Calculated properties

We ran WC on the Nb-Ta-V-Al compound Nb$_{2}$Ta$_{2}$VAl [C2/m, no. 12] and found that its density of states within about 0.4 eV of the Fermi energy is 0.987 states/eV per atom.
When a Zn dopant on a Mo site in α-molybdenum diboride [P6/mmm, no. 191] (1 out of 8) is calculated with PBEsol+D3(BJ), the density of states within about 0.4 eV of the Fermi energy is 0.411 states/eV per atom.
When TaNi$_{4}$P$_{2}$ (tantalum nickel phosphide) [P4$_{2}$/mnm, no. 136] is calculated with PBEsol, the density of states within about 0.4 eV of the Fermi energy is 0.638 states/eV per atom, the Hill shear modulus is 94.21 GPa, the VRH Young's modulus is 250.3 GPa, the stiffness matrix element C11 is 350.6 GPa, the stiffness matrix element C12 is 171.4 GPa and the stiffness matrix element C13 is 199.0 GPa.
When a neutral Y vacancy (next to 2 As, 1 Ga and 3 Se) in Y6GaAs2Se3 [C2/m] (36-atom cell) is calculated with LDA, the density of states within about 0.4 eV of the Fermi energy is 0.321 states/eV per atom.